Calculated properties

formula, system, method, remark, piezoelectric constant e33 [C/m²], piezoelectric constant e31 [C/m²], piezoelectric constant e15 [C/m²], "piezoelectric constant e31,f of a clamped film [C/m²]"
gallium-doped wurtzite Al0.67Sc0.33N (16.7% of cation sites), "(0001) film at +2% biaxial strain, one quasi-random Al24Sc16Ga8N48 cell, single domain", r2SCAN+rVV10, not checked against measurements, 3.07, -0.66, -0.13, -2.88